| Crystal | System | Method | Remark | net charge on N from ground-state IAO population analysis [e] |
|---|---|---|---|---|
| nitrided SiO2 film on the Si(110) substrate | N atom (bonded to 3 Si at 1.69 to 1.78 Å; 0.0 Å from the defect's centre; 0.2 Å into the Si from the interface) at an N dangling bond (backed by two Si) (charge +1; 0.2 Å into the Si from the interface) in a stack | HSE | one small model of the interface; the defect has rebonded away from its first site | -1.06 |
| Si3N4 on the polar faces of GaN | N atom (bonded to 3 Si at 1.71 to 1.84 Å; 5.7 Å into the amorphous Si3N4 from the interface at the Ga face (0001) of GaN) in a stack | HSE | one small model of the interface | -1.08 |
| all-amorphous Al2O3-on-InGaZnO4 stack | added N atom (bonded to 1 Ga at 1.89 Å, 1 Zn at 1.95 Å and 2 In at 2.14 to 2.24 Å; 2.5 Å into the amorphous InGaZnO4 from the interface) at an O vacancy with added N (charge -1; 2.5 Å into the amorphous InGaZnO4 from the interface) in a stack | HSE | one small model of the interface; includes a wider rearrangement of the stack | -1.11 |
| Si3N4-covered Si(111) | N atom (bonded to 1 H at 1.01 Å and 2 Si at 1.69 to 1.76 Å; 1.1 Å into the amorphous Si3N4 from the interface) in a stack | HSE | one small model of the interface | -1.00 |
| GaN/SiO2 heterostructure formed on the polar surfaces of GaN | N atom (bonded to 4 Ga at 1.92 to 1.98 Å; 0.7 Å into the GaN from the interface at the N face (000-1) of GaN) in a stack | HSE | one small model of the interface | -0.89 |
| amorphous Al2O3 on amorphous Si3N4 | N atom (bonded to 2 Si at 1.61 to 1.64 Å with an angle of 116°; 4.1 Å into the amorphous Si3N4 from the interface) in a stack | HSE | one small model of the interface | -1.16 |
| Si2N2O-covered Si(001) | N atom (bonded to 2 Si at 1.63 to 1.64 Å with an angle of 153°; 0.0 Å from the defect's centre; 4.5 Å into the amorphous Si2N2O from the interface) at an N dangling bond (backed by two Si) (charge -1; 4.5 Å into the amorphous Si2N2O from the interface) in a stack | HSE | one small model of the interface | -1.20 |
| Al2O3 on (0001) Al0.25Ga0.75N | N atom (bonded to 4 Ga at 1.93 to 1.95 Å; 1.5 Å into the Al0.25Ga0.75N from the interface at the Ga face (0001) of Al0.25Ga0.75N) in a stack | HSE | one small model of the interface; the glass has partly ordered | -0.86 |
| all-amorphous Al2O3-on-InGaZn4O7 stack | added N atom (bonded to 1 O at 1.50 Å, 2 Al at 1.88 to 1.94 Å and 1 Zn at 2.19 Å; 2.1 Å into the amorphous Al2O3 from the interface) at an O vacancy with 2 N in place of 2 O beside it (charge +2; 1.2 Å into the amorphous Al2O3 from the interface) in a stack | HSE | one small model of the interface; includes a wider rearrangement of the stack | -0.74 |
| amorphous Al2O3 on amorphous In3GaZn2O8 | added N atom (bonded to 1 H at 1.02 Å, 1 Ga at 1.91 Å, 1 Zn at 1.98 Å and 1 Al at 2.00 Å; 0.6 Å into the amorphous In3GaZn2O8 from the interface) at an O vacancy with added NH (charge 0; 1.1 Å into the amorphous In3GaZn2O8 from the interface) in a stack | HSE | one small model of the interface | -1.11 |
| SiO2 over Si3N4 | N atom (bonded to 1 H at 1.01 Å and 2 Si at 1.67 to 1.68 Å; 6.7 Å into the amorphous Si3N4 from the interface) in a stack | HSE | one small model of the interface | -1.05 |
| all-amorphous HfO2-on-InGaZn4O7 stack | added N atom (bonded to 1 Ga at 1.90 Å and 3 Zn at 1.92 to 2.04 Å; 1.5 Å into the amorphous InGaZn4O7 from the interface) at an O vacancy with 2 N in place of 2 O beside it (charge 0; 1.1 Å into the amorphous InGaZn4O7 from the interface) in a stack | HSE | one small model of the interface; includes a wider rearrangement of the stack | -1.52 |